Calculated properties

β-Si3N4, O_i, charge state -2
functional: r²SCAN
on-site force constant of O (softest direction): 9.4 eV/Å²
on-site force constant of O (intermediate direction): 19.5 eV/Å²
on-site force constant of O (stiffest direction): 23.8 eV/Å²

α-Al2O3 in R-3c, C_O, charge +1, spin 1/2, about C1 symmetry, nucleus: Al with 5 O at 1.81 to 2.06 Å, 2.41 Å from the atom with the most spin
functional: r2SCAN on HSE06 geometries
remark: this charge is never the stable one
quadrupole coupling eQVzz/h of ²⁷Al: 5.56 MHz
net spin on the atom (in its Voronoi cell): 0.038 electrons

amorphous In-Ga-Zn oxide (In:Ga:Zn = 5:1:3), In atom (bonded to 6 O at 2.09 to 2.47 Å), defect-free, quenched sample 2
functional: r²SCAN
remark: such values missed their lab check, which had only other elements; a learned potential made the glass
quadrupole coupling C_Q of ¹¹⁵In: -178 MHz
field-gradient asymmetry η: 0.68

amorphous SiO2 with 4.1 OH per nm², pentanenitrile adsorbed, 1.45 nm² cell
functional: rev-vdW-DF2//r2SCAN+rVV10
remark: not checked against measurements; one patch of a glass that a learned potential made; the slab has a lower form
molecular adsorption energy (negative if bound): -1.19 eV

cubic BAs in F-43m, Y on B's site, neutral, Y relaxed off the site, like an interstitial beside a vacancy, 1e20 defects/cm³
functional: HSE06 (partly with r2SCAN force constants) + T-matrix and Boltzmann transport
remark: the same calculation in r2SCAN missed its lab check; from a small supercell, whose images affect the defect strongly
lattice thermal conductivity at 300 K (free paths limited by boundaries to 20 nm): 15.5 W/(m K)
lattice thermal conductivity at 300 K (free paths limited by boundaries to 100 nm): 31.8 W/(m K)
lattice thermal conductivity at 300 K (free paths limited by boundaries to 1000 nm): 49.6 W/(m K)

bare Cu(111), one impact of a neutral 5 eV Cl atom, incident along the normal, aimed at a point 0.1 Å from the highest Cu atom, on a line that passes 0.10 Å from Cu at the top and 1.36 Å from Cu 2.1 Å below the top, slab at 0 K
functional: r2SCAN molecular dynamics
remark: not checked against measurements; one trajectory, not a mean
relaxed depth of the Cl that stays (below the host's highest atom, negative above it): -1.9 Å
number of the slab's bonds left broken (between the atoms that remain, after relaxing): 0.00

the reaction cyclo[CH2CH2CH2CHCH]* → cyclo[CH2CH2CHCHCH]* + H* on W(110)
functional: harmonic transition-state theory on r2SCAN+rVV10//rev-vdW-DF2
remark: the same calculation in rev-vdW-DF2 missed its lab check on barriers
log10 of the forward rate constant in s⁻¹ (200 °C): 10.7
log10 of the forward rate constant in s⁻¹ (300 °C): 11.1
log10 of the forward rate constant in s⁻¹ (400 °C): 11.4
log10 of the backward rate constant in s⁻¹ (300 °C, per site at unit coverages): 6.4
log10 of the reaction probability per collision from the gas (300 °C): 0.0

Al2Cu in I4/mcm, (111) surface, outer planes as cut: Cu2/Al/Al2/Al at depths of 0.0/0.2/0.8/1.4 Å, axes: 6.0 × 6.0 × 4.9 Å
functional: rev-vdW-DF2
remark: not checked against measurements
surface energy (at mid-range chemical potentials): 1.56 J/m²
surface energy (Al-poor limit): 1.54 J/m²
surface energy (Al-rich limit): 1.57 J/m²

Ru(0001), with a quarter layer of O in hcp hollows (2×2), C atom (bonded to H, 2 C and Ru; one of 9 alike) of intact adsorbed RuCp2, coverage 0.99 per nm²
functional: r2SCAN ΔSCF on r2SCAN+rVV10 geometries
remark: not checked against measurements; the hole is probably overscreened in this small cell; a charge-transfer final state, so the main line may lie higher
core-level C 1s binding-energy shift (relative to C bonded to H, 2 C and Ru in gaseous RuCp2, after adding the adsorbate-free surface's work function): -0.02 eV
final-state (screening) part of the C 1s shift (relative to C bonded to H, 2 C and Ru in gaseous RuCp2, after adding the adsorbate-free surface's work function): -1.29 eV

nitrided SiO2 on Si(110), Si dangling bond (backed by three Si, a centre of the Pb family) near the interface, 1.0 Å into the Si from interface 2
functional: r²SCAN
remark: one site in one model; the same calculation in HSE06 failed its lab check
transition level above valence band of Si (0/-1): 0.67 eV

H2PO4⁻-mediated hydrolysis of the Si–O linkage in the SiO2 model compound Si(OH)2F-OSi(OH)3 under aqueous conditions, with 3 extra explicit water molecules and 1 M etchant, via an associative route
functional: r2SCAN-D4/SMD//B3LYP-D4
remark: this method missed its lab check
Gibbs energy barrier at 25 °C (largest rise from the reactants or any minimum reached first): 60.0 kJ/mol
log10 of the Eyring rate per bond in s⁻¹ (25 °C, 1 mol/L of etchant): 2.3

gas-phase reaction Sb(NEtMe)3 → SbH(NEtMe)2 + MeN=CHMe
functional: transition-state theory on r2SCAN-D4//PBE0-D3(BJ)
remark: not checked against measurements
log10 of the high-pressure rate constant in s⁻¹ (200 °C): -11.0
log10 of the high-pressure rate constant in s⁻¹ (300 °C): -6.8
log10 of the high-pressure rate constant in s⁻¹ (400 °C): -3.7

oxygen interstitial (O_i) in amorphous Ga2O3, site where the 0 charge state forms a peroxide anion, each O coordinated to two Ga, at 1.89 and 2.02 Å for one O and 1.88 and 2.05 Å for the other
functional: DD-PBE0
remark: a learned potential made the glass; not checked against measurements, and a related check on crystals missed; a single hole may be bound too weakly; one site in one model
effective correlation energy U: -1.14 eV

the reaction Co(acac)3(g) + AlI3(g) + 15/2 H2(g) → CoAl(s) + 6 CO(g) + 3/2 I2(g) + 9 CH4(g), acac: acetylacetonate
functional: rev-vdW-DF2
remark: this method missed its lab check, putting depositions too far uphill
electronic reaction energy: 2.07 eV
reaction free energy with each gas at 1 bar (200 °C): -3.25 eV
reaction free energy with each gas at 1 bar (300 °C): -4.43 eV
reaction free energy with each gas at 1 bar (400 °C): -5.56 eV

amorphous In-Ga-Zn oxide (In:Ga:Zn = 2:2:1), O atom (bonded to 3 In and 1 Ga; 3.98 Å from the defect) at interstitial H (charge -1; as a hydroxyl; nearest metals Ga at 2.3 Å, In at 2.6 Å, In at 2.7 Å, Ga at 2.7 Å and In at 2.9 Å)
functional: HSE06 on r2SCAN geometries
remark: such values missed their lab check; a learned potential made the glass; the structure isn't a minimum in HSE06; metals trap two of the electrons, and in HSE06 such forms are almost never as stable as charge +1
quadrupole coupling C_Q of ¹⁷O: 3.22 MHz

Ir in Fm-3m, free-standing 0.19 nm thick (100) film, 1 atomic layer, 300 K, current along [001]
functional: PBEsol on rescaled r2SCAN geometries
remark: not checked against measurements; the relaxation wasn't fully converged; functionals differ widely on its moments
ballistic conductance per width (Fermi level shifted by -0.2 eV): 11.9 G₀/nm
ballistic conductance per width (Fermi level shifted by -0.1 eV): 12.2 G₀/nm
ballistic conductance per width (Fermi level shifted by +0.1 eV): 11.6 G₀/nm
ballistic conductance per width (Fermi level shifted by +0.2 eV): 11.5 G₀/nm

tetragonal (P42/nmc) ZrO2 with Ga on 6.25% of the cation sites and compensating vacancies on 1.56% of the O sites, stress-free, one quasi-random Zr30Ga2O63 cell
functional: r2SCAN+rVV10
remark: not checked against measurements
mean optical permittivity: 5.03

AlRu in Pm-3m, Ag_Ru
functional: RPBE
remark: not checked against measurements
formation energy relative to that of Ag's most stable site (extreme Ru-rich limit, where a native defect costs no energy): 0.00 eV
formation energy relative to that of Ag's most stable site (extreme Al-rich limit, where a native defect costs no energy): 0.00 eV
formation energy relative to that of Ag's most stable site (chemical potentials midway between their two extremes): 0.00 eV

one Li atom on free-standing pristine monolayer h-BN, at 4% biaxial tension
functional: rev-vdW-DF2 on r2SCAN+rVV10 geometries
remark: not checked against measurements
barrier to pass through the sheet from where it lands: 5.23 eV

cubic Y2O3 in Ia-3, N_O, charge 0, spin 1/2, about C1 symmetry, nucleus: O with 4 Y at 2.22 to 2.34 Å, 4.6 Å from the atom with the most spin
functional: r2SCAN on HSE06 geometries
remark: in a test radical the isotropic part was over 25% off the all-electron value
isotropic ¹⁷O hyperfine coupling a: -7.56 MHz
axial ¹⁷O hyperfine coupling b (A∥ = a + 2b): -3.38 MHz

a-Ga-Zn-O (cation ratio Ga:Zn = 5:1), O atom (bonded to 3 Ga; 3.31 Å from the defect) at an O vacancy (charge +2; the missing O was bonded to 2 Ga and 2 Zn; nearest metals Ga at 2.2 Å, Ga at 2.4 Å, Zn at 2.5 Å, Zn at 2.7 Å and Ga at 3.0 Å)
functional: HSE06 on r2SCAN geometries
remark: such values missed their lab check; a learned potential made the glass; includes a lasting rearrangement of the glass
quadrupole coupling C_Q of ¹⁷O: 6.04 MHz

C2H4 adsorption on fluorinated monoclinic HfO2(001), bridging F coverage 7.6 nm⁻², molecular adsorption, coverage 0.95 nm⁻²
functional: HSE06-D3//r2SCAN+rVV10
remark: not checked against measurements; one of several forms of this termination; the surface is metastable, as it has a lower form
adsorption energy (negative if bound): -0.64 eV

hexagonal MoSi2(10-11) surface reaction MoCl5(ad) + H(ad) → MoCl4(ad) + HCl(ad) (Si termination)
functional: optB88-vdW//rev-vdW-DF2
remark: this method puts whole depositions too far uphill; the surface itself rearranges
reaction energy (each species adsorbed separately): 0.93 eV

oxygen vacancy in amorphous In–Ga–Zn–O (In:Ga:Zn = 1:4:1), independent structural model 2 with 174 atoms
functional: HISS + transition-state theory with r2SCAN prefactors
remark: a learned potential made the glass; not checked against measurements
activation energy of the defect's diffusivity (charge +2, 100 to 400 °C): 1.49 eV
log10 of the diffusivity's Arrhenius prefactor in cm²/s (charge +2, 100 to 400 °C): -1.5